DFT results

r²SCAN gives a Ge dangling bond (backed by two Ge and one O) with added OH near the interface of Al2O3 on Ge(001) (depth 0.8 Å in the Ge, upper (001) face against Al2O3, interface 1) (remark: one site in one model; the site was built around H, so may be tight; a lower structure may be missing; the passivant also bonds to other atoms; not checked against measurements) a passivation reaction energy (negative if exothermic) exchanging atoms with O2 molecules and H2 molecules (Fermi level at mid-gap of Ge) of -3.51 eV and a passivation reaction energy ΔEr (products minus reactants, H2O source, 1/2 H2 by-product, EF at mid-gap of Ge) of -1.03 eV. ωB97M-V//r2SCAN+rVV10 gives the etch step *TiF + HF(g) → *TiF-F + H (on 1 OH) (HF splitting its H-F bond; once the site has reacted with 1 HF) on bare TiO2 anatase (001) (1.28 nm² supercell) (remark: not checked against measurements; other bonds change too) an E(lowest product found) − E(separated reactants) for the same dissociation (product bonding may differ from the equation) of -0.99 eV. ωB97M-V//ωB97X-D3(BJ) gives Nb((CH3)3CN)(N(CH3)2)3 + NH3 → Nb((CH3)3CNH)(N(CH3)2)3(NH2) (addition, gas phase) a ratio of the Eckart tunneling-corrected to the uncorrected rate constant for the highest TS at 100 °C of 6.5, a ratio of the Eckart tunneling-corrected to the uncorrected rate constant for the highest TS at 200 °C of 2.9, a ratio of the Eckart tunneling-corrected to the uncorrected rate constant for the highest TS at 300 °C of 2 and a ratio of the Eckart tunneling-corrected to the uncorrected rate constant for the highest TS at 400 °C of 1.6. HSE06 on r2SCAN geometries predicts that an In atom (bonded to 6 O; 3.80 Å from the defect) at an O vacancy holding one H (charge -1; as H on metal; the missing O was bonded to 1 In, 1 Ga and 1 Zn; nearest metals Ga at 1.8 Å, Zn at 2.1 Å, In at 2.7 Å, In at 3.0 Å and Zn at 3.0 Å) in amorphous indium gallium zinc oxide with an atomic ratio of In:Ga:Zn = 5:1:6 (remark: such values missed their lab check, which had only other elements; a learned potential made the glass; it may ionize in a larger cell; metals trap two of the electrons, and in HSE06 such forms are almost never as stable as charge +1; includes a lasting rearrangement of the glass) has a quadrupole coupling constant C_Q of ¹¹⁵In of -130 MHz. r²SCAN predicts that an O vacancy near the interface of HfO2/SiO2 on Si(110) (1.2 Å into the amorphous SiO2 from interface 1, the upper (110) face of Si against SiO2, total charge 0, reaction: Si-Si + H2 → Si-H + H-Si) (remark: one path at one site in one model; not checked against measurements) has an activation energy of the forward reaction of 1.33 eV, an ETS − EFS of 2.58 eV and a total-energy change from initial to final state of -1.24 eV. rev-vdW-DF2//r2SCAN+rVV10 gives the reaction HfCl4 → HfCl3* + Cl* at a full inhibitor layer of butanethiol (bound by BuSH → C4H9S* + ½ H2; 5.7 per nm²) on pristine Ru(0001) (surface cell area 1.57 nm²) (remark: not checked against measurements; the inhibitors move aside, over an unknown barrier) a ΔE_rxn (separated reactants → adsorbed products) of 1.17 eV. r2SCAN+rVV10 predicts that the reaction Si-CH3 + H2 → Si-H + CH4 of one molecule with one Si-CH3 bond in OSG (SiCOH) with one methyl group per Si atom (modeled as Si22C22O33H66) (in the activated complex, from one site chosen for its low-lying saddle point, scissile bond 1.85 Å, target Si with a first shell of 2 O and 2 C, leaving C with 3 H and 1 Si at 111°, 111° and 113° to the scissile bond) (remark: the glass is a bond-switching model; other bonds change too) has a Bader charge on the attacked Si atom of 3.05 e, a net atomic charge of the leaving C from Bader analysis of -0.45 e, a QTAIM charge of the molecule's attacking H atom of -0.54 e and a Bader charge on the transferred H atom of 0.12 e. r2SCAN+rVV10 gives the reaction Zn(CH3)2(g) → ZnCH3* + CH3* (dissociative adsorption; ZnCH3 goes to the P atom and CH3 to the Ga atom) at the two atoms of one dimer (bare Ga and bare P) on GaP (001) (clean, 2x4 mixed-dimer reconstruction) (2.36 nm² supercell) (remark: not checked against measurements) a ΔE_ads before reaction (negative if bound) of -0.58 eV and a reaction energy with the separated reactants as the zero of energy, to the product of -1.43 eV. r2SCAN + SOC + Boltzmann transport with a constant mean free path predicts that Nb2Te3 [C2/m] (r2SCAN structure, axes b < c < a) (remark: not checked against measurements; without dispersion, so weakly bound layers or chains may lie too far apart) has a transverse ordinary magnetoresistance Δρ/ρ0 (three-axis mean, B × mean free path = 100 T·nm) of 3.2 %, a transverse ordinary magnetoresistance Δρ/ρ0 (three-axis mean, B × mean free path = 1000 T·nm) of 94 %, a longitudinal orbital MR (three-axis average, field × mean free path = 100 T nm) of 1.7 % and a longitudinal orbital MR (three-axis average, field × mean free path = 1000 T nm) of 33 %. r2SCAN+rVV10 gives SiH4 adsorbate on hydroxylated monoclinic HfO2(-111) with surface densities of 2.3 nm⁻² terminal OH, 2.3 nm⁻² bridging OH and 2.3 nm⁻² H2O (adsorbed as the whole molecule, 0.76 per square nanometre) a shortest H-Hf bond length between adsorbate and surface of 2.42 Å and a largest adsorption-induced change in Si-H bond length of 0.017 Å. HSE06 on r2SCAN+rVV10 geometries predicts that lanthanum-doped wurtzite Al0.67Sc0.33N (8.33% of cation sites) ((0001) film, -3% biaxial strain, Al28Sc16La4N48 SQS cell, homogeneous polarization switching via the h-BN-like structure) (remark: not checked against measurements) has a switching barrier Eb of 453.0 meV per formula unit. r2SCAN+rVV10 gives (0001)-oriented wurtzite Al0.67Sc0.33N between shorted (111)-oriented aluminum electrodes (8 cation planes thick, ordered alloy with zigzag chains of the rarer cation, fcc Al strained to fit the film, abrupt single-domain model, with 1/3 H added for each outermost cation at its top interface, polarized away from the top interface, planes counted from the interface that the polarization points away from) (remark: not checked against measurements; an electrode reconstructed) a DOS at the Fermi level in cation layer 1 of 0.034 per eV per cation, a DOS at the Fermi level in cation layer 2 of 0.0036 per eV per cation, a DOS at the Fermi level in cation layer 3 of 0.00057 per eV per cation, a DOS at the Fermi level in cation layer 4 of 9.7e-05 per eV per cation, a DOS at the Fermi level in cation layer 5 of 0.00024 per eV per cation and a DOS at the Fermi level in cation layer 6 of 0.00078 per eV per cation. harmonic transition-state theory on r2SCAN+rVV10//rev-vdW-DF2 gives the surface reaction HCl(ads) → Cl(ads) + H(ads) on Al/Co-terminated CoAl(110) (remark: the same calculation in rev-vdW-DF2 missed its lab check on barriers; the saddle is mainly another motion than the bond's breaking; the slab's lower magnetic state isn't used) a log10 of the forward rate constant in s⁻¹ at 200 °C of 12.9, a log10 of the forward rate constant in s⁻¹ at 300 °C of 12.7, a log10 of the forward rate constant in s⁻¹ at 400 °C of 12.6, a log10 of the reverse rate coefficient in s⁻¹ per surface site at 300 °C, for unit coverages of the reacting species of -6.1 and a log10 of the reaction probability per incident gas molecule at 300 °C of 0.0. HSE predicts that Ag_i in quartz (silicon(IV) oxide) [#154] (net magnetization 1 μB (q = +2), 0 μB (q = +1)) has a generalized coordinate change ΔQ, charge states +2/+1 of 2.70 amu^½ Å and a max. atomic displacement, +2/+1 of 0.19 Å. r2SCAN+rVV10//rev-vdW-DF2 gives the decomposition of surface-bound CH3CH(CH)NCHCNC(CH2)CH2 to surface-bound CH3CH(C)NCHCNC(CH2)CH2 and hydrogen adatom on Ni(111) (remark: not checked against measurements; its magnetic state may differ from rev-vdW-DF2's) a reaction energy with each species adsorbed separately of 0.04 eV. PW6B95-D3(BJ)//ωB97X-D3(BJ) predicts that the gas-phase protolysis IrCp(CO)2 + HI → IrI(CO)2 + CpH (remark: the same calculation in ωB97M-V missed its lab check on activation energies) has an activation enthalpy ΔH‡ at 298 K for the singlet pathway from isolated reactants of 104.6 kJ mol⁻¹.